First-principles data

1. Er₃CuSiS₇ in P6₃, No. 173: r²SCAN+rVV10 density 5.86 g/cm³, energy above competing phases -36 meV/atom; vs expt.: density = 5.785 g/cm³ (hexagonal, calculated from X-ray cell)